The band of the O-H stretch of OH bonded to three Mg (2 modes per cell) at the reacting site after the step O-H* + Hf(NMe2)4 → O-Hf(NMe2)3* + HNMe2 on hydroxylated MgO(111), with 13.1 bridging OH per nm² (0.9 nm² cell) was studied in rev-vdW-DF2 (remark: not checked against measurements; the product may have lower forms), where its out-of-plane IR intensity per cell equals 5.3 km/mol. Within PBEsol, the band of the O-H stretch of weakly hydrogen-bonded OH bonded to Ga and In (one mode per cell) at the reacting site before the step O-Si(SiCl3)Cl2* + H2O → O-Si(SiCl3)Cl(OH)* + HCl (earlier: Si2Cl6 binds at O-H and loses Cl as HCl; SiCl3 = trichlorosilyl) on amorphous InGaZnO4 with 6.9 OH per nm² (1.2 nm² cell) (remark: not checked against measurements; one small patch, and a learned potential made the glass; rough, from few k-points) is found to have an infrared intensity per cell, sum of the two in-plane polarizations of 470 km/mol. The band of the symmetric N-C stretch of CH3 bonded to N (3 modes per cell) at the reacting site before the step O-Mo(NMe2)3* → O-MoH(NMe2)2* + MeN=CH2 (earlier: Mo(NMe2)4 binds at O-H and loses NMe2 as HNMe2) on (101)-oriented alpha-cristobalite SiO2 with 4.9 Q3 Si-OH surface sites per nm² (cell covering 1.6 square nanometres) was studied in r²SCAN+rVV10 (remark: not checked against measurements), where its out-of-plane IR intensity per cell equals 20 km/mol. Within PBEsol, the band of the scissor of NH2 bonded to Si (4 modes per cell) at the reacting site before the step Ru(chd)(CO)3 → Ru(chd)(CO)2* + CO (chd = 1,3-cyclohexadiene) on β-Si3N4(0001) with 6.0 NH2 and 6.0 NH per nm² (1.5 nm² cell) (remark: not checked against measurements; rough, from few k-points) is found to have an infrared intensity per cell, sum of the two in-plane polarizations of 35 km/mol. Within PBEsol, the band of the symmetric C-H stretch of CH3 bonded to Si (2 modes per cell) at the reacting site after the step SiMe2(NMe2)2 → SiMe2(NMe2)* + NMe2* on α-Al2O3(0001) surface without adsorbates (cell covering 1.4 square nanometres) (remark: not checked against measurements; other bonds also changed, which the equation doesn't show; the product may have lower forms; rough, from few k-points) is found to have an infrared intensity per cell, sum of the two in-plane polarizations of 270 km/mol. Within r²SCAN+rVV10, the band of the bend of NH bonded to Mo and Si (the lower in wavenumber of 2 such; one mode per cell) at the reacting site after the step N-H* + MoO2Cl2 → N-MoO2Cl* + HCl on Si(100)-2×1 saturated with one NH2 and one H per dimer (NH2 groups aligned on one side of the row) (cell covering 1.2 square nanometres) (remark: not checked against measurements; the product may have lower forms) is found to have an out-of-plane IR intensity per cell of 2.7 km/mol. Within PBEsol, the band of the bend of NH bonded to Al and Hf (mixed with the Al-N stretch of NH2 bonded to Al; the lower in wavenumber of 2 such; one mode per cell) at the reacting site after the step N-H* + HfCl4 → N-HfCl3* + HCl on AlN(10-10), with one NH2 on each top Al and one H on each top N (0.9 nm² cell) (remark: not checked against measurements; the product may have lower forms) is found to have an out-of-plane IR intensity per cell of 0.0 km/mol. The band of the bend of NH bonded to three Ru (mixed with the in-plane vibration of H bonded to three Ru; 2 modes per cell) at the reacting site after the step NH2* → NH* + H* (earlier: NH2 is adsorbed alone) on bare Ru(0001) surface (cell covering 1.0 square nanometres) was studied in r²SCAN+rVV10 (remark: not checked against measurements; the product may have lower forms), where its out-of-plane IR intensity per cell equals 0.0 km/mol. The band of the torsion of SH bonded to Ge (one mode per cell) on Ge(100)-2×1 saturated with one SH and one H per dimer (SH groups aligned on one side of the row) (cell covering 1.3 square nanometres) was studied in rev-vdW-DF2 (remark: not checked against measurements), where its out-of-plane IR intensity per cell equals 0.0 km/mol. The band of the rock of CH3 bonded to C (mixed with the twist of CH2 bonded to C and Zn; the lower in wavenumber of 2 such; 2 modes per cell) at the reacting site after the step O-H* + ZnEt2 → O-ZnEt* + C2H6 on HfO2(-111) (monoclinic, hydroxylated, terminal OH 2.3/nm², bridging OH 2.3/nm²) (cell covering 1.3 square nanometres) was studied in PBEsol (remark: not checked against measurements; the product may have lower forms), where its out-of-plane IR intensity per cell equals 2.4 km/mol. Within r²SCAN+rVV10, the band of the rock of CH2 bonded to C and Rh (one mode per cell) at the reacting site after the step ZnEt2 → ZnEt* + Et* on bare Rh(111) surface (cell covering 1.0 square nanometres) (remark: not checked against measurements; the product may have lower forms) is found to have an out-of-plane IR intensity per cell of 0.2 km/mol. Within PBEsol, the band of the C-H stretch of CH2 bonded to two Mo and N (the higher in wavenumber of 2 such; one mode per cell) at the reacting site after the step NMe2* → MeN=CH2* + H* (earlier: NMe2 is adsorbed alone) on bare Mo(110) surface (cell covering 1.1 square nanometres) (remark: not checked against measurements; the product may have lower forms) is found to have an out-of-plane IR intensity per cell of 0.0 km/mol. The band of the Ir-O stretch of O bonded to Ir and Mo (2 modes per cell) at the reacting site before the step MoO2Cl* → MoO2* + Cl* (earlier: MoO2Cl2 dissociates at its bond to Cl) on bare Ir(111) (1.0 nm² cell) was studied in r²SCAN+rVV10 (remark: not checked against measurements), where its out-of-plane IR intensity per cell equals 0.6 km/mol. Within PBEsol, the band of the Mo-Cl stretch of Cl bonded to Mo (one mode per cell) at the reacting site after the step MoO2Cl2 → MoO2Cl* + Cl* on bare InP(110) surface (cell covering 1.5 square nanometres) (remark: not checked against measurements; the product may have lower forms; rough, from few k-points) is found to have an infrared intensity per cell, sum of the two in-plane polarizations of 4.7 km/mol. Within r²SCAN+rVV10, the band of the Si-H stretch of SiH bonded to two Cl and Si (one mode per cell) at the reacting site after the step SiH2Cl2(g) → SiHCl2* + H* (at the two atoms of one dimer (bare Si and bare Si)) on clean Si0.25Ge0.75(001)-2×1 (2.5 nm² cell) (remark: not checked against measurements; the product may have lower forms) is found to have an out-of-plane IR intensity per cell of 0.9 km/mol.